compound & space group & functional & result \\
\hline
tetragonal Pt₂Ni₂Cu₃Ru & I4mm & rVV10 & net magnetic moment 0.09 μB per atom \\
orthorhombic Pt₂Cu & Pnma & PBEsol & density of states within about 0.4 eV of the Fermi level 0.874 states/eV per atom \\